Computed values

When ordered ZnS0.6Se0.4 (R3m) (at 1 GPa) is calculated with r2SCAN+D3(BJ)-ATM, the calculated direct band gap is 2.181 eV.